Computed values

Compound, Symmetry, System, Theory, Result
CoPW, "Pnma, No. 62", applied [010]–[001] shear of +3.6%, r2SCAN, mean nearest-neighbour distance 2.232 Å; shortest bond length from Co to its first coordination sphere 2.168 Å; longest Co bond length in the first coordination shell 2.358 Å
CdS2Sn, "R-3m, No. 166", keeping the PbCdS2 lattice, PBEsol, mean nearest-neighbour distance 2.794 Å; average nearest-neighbor distance at the 6-coordinate Sn site 2.895 Å
O3Se3W2, "Cmm2, No. 35", keeping the W2O3S3 lattice, PBEsol, mean nearest-neighbour distance 2.014 Å; avg. 1NN shell distance (Se site) 2.394 Å
zirconia, "Ccce, No. 68", keeping the TiO2 lattice, PBEsol, mean nearest-neighbour distance 1.993 Å; average nearest-neighbor distance at the 6-coordinate Zr site 2.112 Å